PET-OMat-S (machine-learned potential) run on FeSb2Se4 (P-1), As substituting for Se (site 2 of 4), 1 in 16 (remark: not the ground state) finished: substitutional energy = 0.6 eV
HSE run on Pd3IrSc4 (#123) finished: near-Fermi-level density of states (DOS, window half-width ≈ 0.4 eV) = 0.435 states/eV per atom